Q: What does r²SCAN give for Ni3Sn2 in Pnma?
A: The average DOS within approximately ±0.4 eV of the Fermi level is 0.532 states/eV per atom.

Q: What does r²SCAN give for a neutral Ir-on-Pt antisite (Ir_Pt) (next to 2 Pd, 2 Pt and 6 Si) in Ir1 Pd1 Pt2 Si4 in No. 6 (32-atom simulation cell)?
A: The average DOS within approximately ±0.4 eV of the Fermi level is 0.212 states/eV per atom.

Q: What does GGA-PBE give for SrHfZn4Sb4 in P2/m?
A: The average DOS within approximately ±0.4 eV of the Fermi level is 0.369 states/eV per atom.

Q: What does SCAN give for Mo1 Si8 Ta2 Ti4 W1 in No. 38?
A: The average DOS within approximately ±0.4 eV of the Fermi level is 0.444 states/eV per atom.

Task: estimate the rev-vdW-DF2 result for a neutral S vacancy (6-fold site) in Nb3S4 in P63/m (28-atom cell).
Answer: average DOS within approximately ±0.4 eV of the Fermi level 0.487 states/eV per atom

Q: What does revPBE give for a substitutional Li impurity at the Cu site (Li_Cu) in Cu2 Sc1 in No. 139 (1 in every 18 substituted)?
A: The average DOS within approximately ±0.4 eV of the Fermi level is 0.409 states/eV per atom.

Task: estimate the GGA-PBE result for a substitutional vanadium impurity at the Re site in cubic ReO₃ (1 in every 8 substituted) (remark: doubtful: the k-mesh, or the interpolation on it, may be too coarse).
Answer: average DOS within approximately ±0.4 eV of the Fermi level 0.220 states/eV per atom

Task: estimate the GGA-PBEsol result for Ir1 Nb3 in No. 223.
Answer: average DOS within approximately ±0.4 eV of the Fermi level 0.758 states/eV per atom

Q: What does GGA-PBEsol give for MnP-type PdGe in No. 62?
A: The average DOS within approximately ±0.4 eV of the Fermi level is 0.268 states/eV per atom.

Q: What does GGA-PBEsol give for a substitutional Cd impurity (Cd_Pd) in Pd (1 in every 27 substituted) (remark: doubtful)?
A: The average DOS within approximately ±0.4 eV of the Fermi level is 1.425 states/eV per atom.

Task: estimate the GGA-PBE result for a substitutional Cl impurity at the C site (Cl_C) in C1 N2 Nb2 Ta1 in No. 156 (1 in every 4 substituted) (remark: doubtful).
Answer: average DOS within approximately ±0.4 eV of the Fermi level 0.200 states/eV per atom

Task: estimate the GGA-PBEsol result for Rh5 Ti3 in No. 55 (remark: doubtful: the average over energy may be far from the value at the Fermi level itself, and can even change the other way).
Answer: average DOS within approximately ±0.4 eV of the Fermi level 0.541 states/eV per atom

Task: estimate the r²SCAN result for a neutral O vacancy (3-fold site) in Cu2CdSnO4 in P312 (24-atom cell) (remark: doubtful: the average over energy may be far from the value at the Fermi level itself, and can even change the other way).
Answer: average DOS within approximately ±0.4 eV of the Fermi level 0.123 states/eV per atom

Q: What does PBE+D3 give for C3 Ge1 Si3 Sn1 in No. 6?
A: The average DOS within approximately ±0.4 eV of the Fermi level is 0.082 states/eV per atom.

Q: What does GGA-PBE give for a substitutional Au impurity at the Ni site (Au_Ni) (site 1 of 4) in Co2 Ge1 Ni2 Si1 in No. 6 (with 25% gold)?
A: The average DOS within approximately ±0.4 eV of the Fermi level is 0.736 states/eV per atom, the spin polarisation near the Fermi level is -10.03 %, the total spin moment per cell is 0.629 μ_B and the maximum spin magnetic moment on a single atom is 0.229 μ_B.

Task: estimate the optB88-vdW result for a substitutional vanadium impurity at the Ta site in C3 Hf1 Nb1 Ta1 in No. 156 (1 in every 4 substituted).
Answer: average DOS within approximately ±0.4 eV of the Fermi level 0.321 states/eV per atom

Q: What does GGA-PBEsol give for a substitutional Se impurity at the As site (Se_As) in As1 Ga1 In1 Sb1 in No. 160 (with 25% selenium)?
A: The average DOS within approximately ±0.4 eV of the Fermi level is 0.183 states/eV per atom.

Task: estimate the r²SCAN result for ordered TiSi₀.₅Ge₀.₅ in No. 47 (biaxially strained by -1.2% in the ordered crystal's own (100) plane).
Answer: average DOS within approximately ±0.4 eV of the Fermi level 0.568 states/eV per atom

Q: What does GGA-PBEsol give for a substitutional N impurity at the C site (N_C) in C2 Nb1 Si1 in No. 115 (1 in every 16 substituted)?
A: The average DOS within approximately ±0.4 eV of the Fermi level is 0.501 states/eV per atom.

Q: What does GGA-PBE give for a neutral vacant Al site (Va_Al) in γ-TiAl in No. 123 (32-atom simulation cell)?
A: The average DOS within approximately ±0.4 eV of the Fermi level is 0.935 states/eV per atom.

Q: What does GGA-PBE give for a substitutional Na impurity at the Zr site (Na_Zr) in ordered Hf₀.₂₅Zr₀.₇₅ in No. 194 (with 8.33% sodium)?
A: The average DOS within approximately ±0.4 eV of the Fermi level is 0.978 states/eV per atom.

Q: What does GGA-PBEsol give for a neutral vacant Si site (Va_Si) (8-fold site) in Si3 Sr5 in No. 140 (32-atom simulation cell)?
A: The average DOS within approximately ±0.4 eV of the Fermi level is 0.486 states/eV per atom.

Q: What does DFT-LDA give for Ni substituting for Al in MnAl12 in Im-3 (1 in 24)?
A: The average DOS within approximately ±0.4 eV of the Fermi level is 0.397 states/eV per atom.

Task: estimate the GGA-PBEsol result for a substitutional Ti impurity at the Sc site (Ti_Sc) in B1 C2 Sc2 in No. 139 (1 in every 10 substituted).
Answer: average DOS within approximately ±0.4 eV of the Fermi level 0.341 states/eV per atom